A sheet of Zr$_{2}$SSe$_{3}$ was studied in GGA-PBE, where its electron affinity χ equals 5.21 eV.
Within LAK, a sheet of ZrTiSnSe$_{6}$ is found to have an electron affinity χ of 5.36 eV.
A sheet of Sn2Ge2SSe3 was studied in rVV10 (remark: doubtful), where its electron affinity χ equals 3.37 eV.
A sheet of SnSSe (+1.5% in-plane uniaxial strain perpendicular to the shortest lattice vector, other dimensions fixed) was studied in vdW-DF2 (remark: doubtful), where its electron affinity χ equals 6.19 eV.
Within HSE, a sheet of HfS$_{2}$ is found to have an electron affinity χ of 4.87 eV.
Within DFT-LDA, a sheet of In$_{2}$SbAsSe$_{3}$Te$_{3}$ is found to have an electron affinity χ of 5.24 eV.
Within PBE0@PBE, a sheet of Bi$_{4}$OSe$_{5}$ (remark: doubtful) is found to have an electron affinity χ of 4.29 eV.
Within GGA-PBEsol, a sheet of PtSe2 is found to have an electron affinity χ of 4.37 eV.
A sheet of CdBrI (+0.8% in-plane biaxial strain) was studied in WC (remark: doubtful), where its electron affinity χ equals 3.77 eV.
A sheet of Hf$_{2}$ZrTiS$_{8}$ was studied in GGA-PBE, where its electron affinity χ equals 5.58 eV.
A sheet of WSTe was studied in GGA-PBE (remark: doubtful), where its electron affinity χ equals 3.09 eV.
Within r²SCAN, a sheet of WMoS$_{4}$ is found to have an electron affinity χ of 4.21 eV.